First-principles data

Compound & Symmetry & Theory & Result \\
\hline
intermetallic Sc$_{6}$RuCu$_{5}$ & Cmmm & r2SCAN & energy of formation -0.3 eV/atom \\
Sr2CaSi2 & Immm & r2SCAN & sunlight absorbed by an opaque piece 57 %; daylight through a 10 nm film 25 %; width of hyperbolic range 0.00 eV; mean interband ε2 from 800 to 2500 nm 7.7 \\